DFT results

Formula & Space group & System & Method & Result \\
\hline
CaV$_{2}$B$_{2}$O$_{7}$ & R-3c, no. 167 & - & PBE+U & largest spin moment on one atom 1.870 μB \\
Fe2IrPd & P4/mmm & +1.6% biaxial strain in the (001) plane, other dimensions held & revPBE & net magnetic moment 0.00 μB/atom \\